formula	symmetry	system	method	remark	result
Li₄CdP₂	#166	neutral V(Li) defect (6-fold site), 28-atom cell	SCAN	-	computed largest energy gap near the Fermi level 0.846 eV; computed HOMO-LUMO gap 0.000 eV
Ca₅P₃H	#193	neutral V(P) defect, 36-atom cell, from the pure elements	HSE06	doubtful: it includes the strain energy of another functional's geometry	defect formation energy 4.55 eV
6R-TaSe2	R3m	Al substituting for Ta (site 1 of 2), 1 in 8	r²SCAN	doubtful: the cells may differ in a second way, such as a distortion that only some of them made, so their differences needn't come from the stated change	mean density of states in a window of roughly ±0.4 eV centred on E_F 0.423 states/eV per atom
WMoS₂Te₂	#25	Re(Mo) defect (10-fold site), 1 in 4	r²SCAN+rVV10	-	computed largest energy gap near the Fermi level 0.241 eV; computed HOMO-LUMO gap 0.000 eV
Zr₂Ta₃C₅	#12	N(C) defect (site 3 of 3), 1 in 15	r²SCAN+SOC	-	mean density of states in a window of roughly ±0.4 eV centred on E_F 0.237 states/eV per atom
LaAu₆Si₂	#123	In(Si) defect, 1 in 8	PBEsol	-	substitution energy 0.72 eV
MoSi2-type Au2Al	I4/mmm	(101) surface, 9.3 Å film	MS0	-	mean density of states in a window of roughly ±0.2 eV centred on E_F 0.323 states/eV per atom
Pb₃SnSe₄	#65	Na(Pb) defect (site 1 of 2), 1 in 12	HSE06	-	computed largest energy gap near the Fermi level 0.416 eV; computed HOMO-LUMO gap 0.000 eV
Be₃ZnTe₄	#215	S(Te) defect, 1 in 32	HSE06	-	computed largest energy gap near the Fermi level 2.681 eV; computed HOMO-LUMO gap 2.681 eV
Nb₂MoAl₃N₆	#156	neutral Hᵢ defect, 48-atom cell, from the pure elements	OFR2	doubtful: it includes the strain energy of another functional's geometry	defect formation energy -0.73 eV
Ti4VCrN6	C2/m	neutral Ti vacancy (site 1 of 2), 24-atom cell	PBEsol	-	mean density of states in a window of roughly ±0.4 eV centred on E_F 0.395 states/eV per atom; spin polarisation in the vicinity of the Fermi level -5.62 %; total magnetic moment per cell 2.621 Bohr magnetons; highest spin moment of any atom 1.679 Bohr magnetons
La₅PtZn₄(110) surface	#123	5.2 Å film	PBEsol	-	mean density of states in a window of roughly ±0.2 eV centred on E_F 1.373 states/eV per atom
ScPd₅Ag₂(100) surface	#139	9.9 Å film	HSE06	-	workfunction 4.51 eV
Sc₃Rh₂(0001) surface	#164	11.0 Å film	r²SCAN+rVV10	doubtful	mean density of states in a window of roughly ±0.2 eV centred on E_F 0.789 states/eV per atom
Magnéli phase Ti₆O₁₁	#2	Cl(O) defect (site 3 of 11), 1 in 22	r²SCAN	-	unit-cell edge length a 5.634 Å; cell length b 7.322 Å; unit-cell parameter c 9.722 Å; average distance from the dopant site to its 3 nearest neighbors 2.354 Å; relative change in mean atomic volume 3.818 %
Pt₅Al	#123	-	PET-OMat-S (machine-learned potential)	-	softest optical mode frequency at q = 0 (negative if unstable) 50.61 cm^-1
SrCu₂Sn(112̄0) surface	#166	8.9 Å film	r²SCAN-L	-	workfunction 3.59 eV
CeCoGeH(101) surface	#129	10.4 Å film	PET-OMat-S (machine-learned potential)	-	γ_surf 1.09 J/m^2
β-B₃Si	-	-	PBEsol	-	heat of formation -0.04 eV atom⁻¹
Rb₄OBr₂(001) surface	#139	8.5 Å film	LAK	-	computed band-gap energy 1.13 eV
TaIrCoAl	#99	Hf(Ta) defect, 1 in 8	TM	-	mean density of states in a window of roughly ±0.4 eV centred on E_F 0.626 states/eV per atom
RbFeO₆I	#149	-	CHGNet 0.3.0+D3(BJ) (machine-learned potential)	-	isotropic shear modulus μ (Hill approximation) 9.62 GPa; VRH-averaged elastic modulus E 26.92 GPa; elastic stiffness c11 80.16 GPa; elastic stiffness c12 67.09 GPa; elastic stiffness c13 27.93 GPa; elastic stiffness c33 43.64 GPa
Hf₂TiSnZn₂N₂	#38	-	r²SCAN	-	mean density of states in a window of roughly ±0.4 eV centred on E_F 0.501 states/eV per atom
ilmenite-type magnesium metasilicate	-	Ca(Mg) defect, 1 in 8	r²SCAN	-	unit-cell edge length a 4.763 Å; unit-cell parameter c 13.74 Å; average distance from the dopant site to its 6 nearest neighbors 2.224 Å; relative change in mean atomic volume 2.678 %
ZrNi2In5	C2/m	-	HISS	-	mean density of states in a window of roughly ±0.4 eV centred on E_F 0.250 states/eV per atom
RbSrSb(101) surface	#129	9.3 Å film	TM	-	γ_surf 0.36 J/m^2
Al2AsSb	Pmc21	-	PBEsol	-	softest optical mode frequency at q = 0 (negative if unstable) 48.72 cm^-1
ScO2	C2/m	Zr substituting for Sc, 1 in 8	DD-r²SCANH	-	computed largest energy gap near the Fermi level 2.184 eV; computed HOMO-LUMO gap 0.000 eV; total magnetic moment per cell 1 Bohr magnetons; highest spin moment of any atom 0.260 Bohr magnetons
Sn₄Si₄C₅Ge₃	#1	-	LDA	-	mean density of states in a window of roughly ±0.4 eV centred on E_F 0.094 states/eV per atom
BaVF₆	#166	-	HSE06	-	computed HOMO-LUMO gap 3.251 eV; highest spin moment of any atom 0.837 Bohr magnetons
Pt₅Zn₂Al(100) surface	#55	10.8 Å film	HSE06	-	mean density of states in a window of roughly ±0.2 eV centred on E_F 0.323 states/eV per atom
MgZn5SeTe5	P3m1	neutral Mg interstitial, 36-atom cell	PBEsol	-	computed largest energy gap near the Fermi level 0.492 eV; computed HOMO-LUMO gap 0.492 eV